At the PBEsol level, the (100) ScInO3 surface (space group No. 12) (11.5 Å film) shows a CBM depth below vacuum of 4.36 eV. At the LDA level, the (11-20) HfZr2S6 surface (space group No. 164) (7.0 Å film) (remark: doubtful: it includes the strain energy of another functional's geometry) shows a surface energy per unit area of 0.45 J m⁻². According to LDA, Mo2RuN3 (space group No. 9) has a density of states within about 0.4 eV of the Fermi energy of 0.509 states/eV per atom. At the LDA level, the (100) Nb2W3Mo2 surface (space group No. 12) (14.8 Å film) shows a density of states within about 0.2 eV of the Fermi energy of 0.715 states/eV per atom. At the PBE level, a C atom occupying a N lattice site (next to 2 Hf and 4 Zr) in ordered Hf0.2Zr0.8N (space group No. 87) (1 in 20) shows a density of states within about 0.4 eV of the Fermi energy of 0.316 states/eV per atom. According to LDA, TaMo3Se8 (space group No. 8) has a density of states within about 0.4 eV of the Fermi energy of 0.349 states/eV per atom. At the LDA level, the (001) surface of rock-salt MgS (space group Fm-3m) (12.9 Å film) shows an ionisation energy of 5.87 eV. At the PBEsol level, a Zn atom occupying a Cd lattice site (site 6 of 6) in Cd3SSeTe (space group No. 156) (1 in 18) shows a length of lattice vector a of 4.312 Å, a lattice parameter c of 21.31 Å, a mean dopant–neighbour distance over the 4 closest atoms of 2.480 Å and a ΔV/V (per-atom volumes) of -1.227 %. At the PBE level, a neutral Se antisite on the W site (next to 6 Se) in ordered WS0.5Se1.5 (space group No. 156) (24-atom cell) shows a total magnetic moment per cell of 0.000 Bohr magnetons and a largest on-site spin moment of 0.000 Bohr magnetons. According to r2SCAN, ordered K0.5Na0.5SbO3 (space group No. 146) (remark: doubtful) has a harmonic average of the effective mass of holes over crystal directions of 4.575 m_0. At the PBE level, ordered Ge1.5SnSi0.5N4 (space group No. 6) shows a K0 of 120 GPa. At the PBE+D3(BJ) level, MgZn2Si3N6 (space group No. 8) shows an electron band mass of 0.25 m_0. According to PET-MAD-S 1.6 (machine-learned potential), the (010) TiNbCN surface (space group No. 12) (7.7 Å film) has a surface energy per unit area of 3.21 J m⁻². According to vdW-DF-C09, the (010) HfSnO4 surface (space group No. 30) (9.8 Å film) has a computed lowest direct band-gap energy E_dir of 2.336 eV. According to SevenNet-0 (machine-learned potential), a C atom occupying a Ge lattice site (site 3 of 3) in SnSi6Ge7 (space group No. 146) (1 in 21) has a substitution energy E_sub of 1.74 eV. At the PBEsol level, the (001) Ni2Cu3 surface (space group No. 12) (10.6 Å film) shows a density of states within about 0.2 eV of the Fermi energy of 0.920 states/eV per atom, a DOS spin polarization near EF of -37.98 % and a largest on-site spin moment of 0.257 Bohr magnetons.